Simulation summary

| Compound | Space group | Case | Theory | Remark | Result | lab value |
|---|---|---|---|---|---|---|
| Y3Ni3AsP2 | P-62m | - | GGA-PBE | - | calculated band gap 0.0 eV | - |
| Li2Fe2OSe3 | C2 | - | a study of an altermagnet's splitting in HSE06 (with r2SCAN's k-mesh correction) | from a coarse k-mesh | mean altermagnetic splitting in HSE06 0.127 eV | - |
| KLi2CrF6 | P4mm | - | HSE | - | narrowing of the HSE06 gap on aligning the spins 0.92 eV; HSE06 gap with parallel spins 4.05 eV | - |
| Bi2NiTiO6 | Pc | - | r²SCAN | - | density 8.27 g/cm³; energy above competing phases 23 meV/atom; cohesive energy 4.97 eV/atom | - |
| Mo2FeB2 | P4/mbm | - | r²SCAN | - | density 8.50 g/cm³; energy above competing phases -31 meV/atom; cohesive energy 6.11 eV/atom; states at Fermi level 0.38 per eV per atom | density = 8.441 g/cm³ |
| Al17Mo4S32 | R3m | compare: mixture | PBEsol against the same mixture | - | energy in PBEsol above the mixture of its competing phases -26 meV per atom | - |
| K2MnIrO6 | R3 | - | r²SCAN | - | formation energy -1.5 eV per atom | - |
| LiMg2H5 | Cmcm | - | r²SCAN | - | formation energy -0.3 eV per atom | - |
| ZnMn2O4 | Imma | - | GGA-PBE | - | largest atomic moment 3.64 μB; magnetisation 0.31 T; size of the spin polarisation at Fermi level 100 %; lead of parallel spins over the best other order -85 meV per magnetic atom | - |
| Al2CrS4 | I4/m | - | r2SCAN+rVV10 | - | density 2.63 g/cm³; energy above competing phases 59 meV/atom; cohesive energy 4.46 eV/atom | Al2CrS4 (spinel, Fd-3m): density = 3.19 g/cm³ (X-ray density) |
| CoIBr | I212121 | transition: Néel | r2SCAN+U+rVV10 fit to orders | - | mean-field Néel temperature by the fit to orders 113 K; Curie-Weiss temperature by the fit to orders -113 K; magnon bandwidth by the fit to orders 20 meV; magnon speed by the fit to orders 8.1 km/s | - |
| TlCoCl3 | P6_3/mmc | - | r2SCAN+U | - | density 4.96 g/cm³ | - |
| Ba3AgFeS5 | P-1 | - | r2SCAN+rVV10 | - | density 4.58 g/cm³; energy above competing phases 43 meV/atom; cohesive energy 4.65 eV/atom | - |
| Ca2Zr3O8 | Pm | - | r²SCAN | - | calculated least direct gap 4.39 eV | - |
| Cs2AgFeF6 | Fm-3m | - | GGA-PBE | - | magnetic moment 0.0 μB per atom | - |
| KScF4 | Cmcm | - | r²SCAN | - | density 2.68 g/cm³; energy above competing phases 4 meV/atom; cohesive energy 5.29 eV/atom | - |